Si replacing Co at the coincidence-site interface joining the (001) face of B20 CoSi to the Ta-terminated (0001) face of WC-structured TaN, antisite occupying an Co site 1.0 Å from the interface plane, one per 1.54 nm², surface cells matched 8:21, rotated by 0°, TaN strained -0.5% and -1.5% by DFT (r2SCAN) (remark: not checked against measurements; an idealized interface, with no sites tried inside the TaN; r2SCAN probably overstates its magnetism; the host has moments that may be an artifact; the interface was relaxed in a higher electronic state) -> segregation energy from a substitutional site in bulk CoSi (negative if bound) -1.50 eV